First-principles data

At the SevenNet-l3i5 (machine-learned potential) level, hexagonal LuTeH in No. 187 shows a mean atomic volume of 18.1 Å^3/atom.